Calculated properties

PBEsol predicts that a neutral Al vacancy (site 8 of 9) in Pt5NiAl9 (space group P3m1) (45-atom cell, from the pure elements) has an energy of formation of 2.9 eV.